DFT results

Q: What does r²SCAN+U give for NdCu3Fe4O12 in Im-3 (remark: 4f moments left out)?
A: The net magnetic moment μ is 0.00 μB per atom.